Simulation summary

* wurtzite-derived magnesium germanium nitride, Ge-on-Mg antisite, in the growth that favours it most: r2SCAN with HSE06 band edges (remark: further charges may be stable) formation energy E_f of the defect with charge +2 for a Fermi level at the top of the valence band -2.30 eV, formation energy E_f of the defect with charge +1 for a Fermi level at the top of the valence band 0.95 eV, formation energy E_f of the defect with charge 0 for a Fermi level at the top of the valence band 4.01 eV
* cubic barium fluoride, Na at the Ba position: HSE06 (remark: further charges may be stable) ε(−/0) − Ev 1.49 eV, Ec − ε(−/0) 7.28 eV
* C2H3CuN4S(001) surface (space group P21/c, monoclinic), outermost layer a half-occupied layer of N, subsurface H: r2SCAN+rVV10 specific surface energy 0.3 J/m^2
* indium aluminum antimonide In2AlSb3 (space group I-4m2, tetragonal), Sn at the In position: DD-RSH-CAM ε(0/+) − Ev 1.03 eV, Ec − ε(0/+) 0.00 eV
* hexagonal niobium diboride, neutral B vacancy defect, B-rich: r²SCAN ΔEf without atomic relaxation 0.23 eV, net magnetic moment change Δμ 0.0 μB
* UNi4Sn intermetallic (space group F-43m, cubic), (111) facet, outermost layer 3 Ni, subsurface U: r²SCAN WF 4.8 eV
* chromium gallium carbide Cr3GaC (space group Pm-3m, cubic), (111) facet, outermost layer a half-occupied layer of C, subsurface Cr3Ga: r²SCAN outward displacement of the outermost C atoms relative to the slab centre -0.07 Å
* YCuTeS (space group P21/c, monoclinic), Mg at the Cu position: HSE06 ε(0/+) − Ev 1.13 eV, Ec − ε(0/+) 0.00 eV
* rubidium copper vanadium sulfide RbCu2VS4 (space group Ama2, orthorhombic), Ba at the Rb position: r2SCAN with HSE06 band edges (remark: further charges may be stable) ZPL energy for hole capture by the 0 charge state 1.51 eV, dFC (hole capture, initial charge state 0) 0.14 eV, luminescence band maximum for radiative capture of a hole by the defect with charge 0 1.37 eV, emission bandwidth at 300 K for hole capture by a center of charge 0 0.20 eV
* calcium niobium oxide CaNb2O4 (space group Pbcm, orthorhombic), (110) facet, outermost layer 2 Nb, subsurface 4 O and Ca, from the bulk band edges: r²SCAN conduction band minimum below the vacuum level 2.1 eV
* Mg2B2O5 (space group P-1), C on O's site, site 2i at 0.06 0.86 0.3: r2SCAN with HSE06 band edges (remark: further charges may be stable) number of unpaired electrons in the +4 charge state 0.00, number of unpaired electrons in the +2 charge state 0.00, number of unpaired electrons in the +1 charge state 1, number of unpaired electrons in the 0 charge state 0.00, number of unpaired electrons in the -1 charge state 1, number of unpaired electrons in the -2 charge state 0.00
* strontium magnesium copper arsenide Sr3Mg2Cu2As4 (space group P-3m1, trigonal), (10-12) facet, outermost layer a half-occupied layer of Sr, subsurface Cu, from the bulk band edges: HSE06 conduction band minimum below the vacuum level 1.8 eV